Computed values

optB88-vdW//rev-vdW-DF2 run on CH3C(C)CHC(C)CH* + O* → CH3C(C)CHC(C)C* + OH* step on the (0001) surface of Ru (remark: not checked against measurements) finished: ΔE of reaction with adsorbates at infinite separation = 0.75 eV
r²SCAN run on asymmetric 55.9° tilt grain boundary about [110], (-1 1 11)/(-7 7 5) in bcc Mo finished: excess volume per unit area = 0.25 Å, smallest distance between two Mo atoms = 2.41 Å
LAK on r²SCAN geometries run on amorphous In-Ga-Zn oxide (In:Ga:Zn = 2:1:1), H atom (neighbours In at 1.97 Å (which has 5 O), In at 2.11 Å (5 O), Zn at 2.16 Å (4 O); nearest O at 2.61 and 2.65 Å) at an O vacancy holding one H (charge +1; as H on metal; the missing O was bonded to 2 In, 1 Ga and 1 Zn; nearest metals In at 2.1 Å, Zn at 2.2 Å, In at 2.2 Å, Ga at 2.5 Å and Zn at 3.0 Å) (remark: such values missed their lab check, which had only other elements; a learned potential made the glass) finished: ²H quadrupolar coupling constant (C_Q) = 0.024 MHz, quadrupolar asymmetry = 0.71
HSE06 on r²SCAN+rVV10 geometries run on antipolar orthorhombic (Pbca) Hf0.5Zr0.5O2 with Al on 6.25% of the cation sites and compensating vacancies on 1.56% of the O sites, clamped to the polar phase's (111) plane at -2% biaxial strain, in its own lowest orientation, one quasi-random Hf15Zr15Al2O63 cell (remark: not checked against measurements; the polar phase is strongly distorted) finished: film energy relative to the polar orthorhombic phase (Pca2_1) film = 20.5 meV per formula unit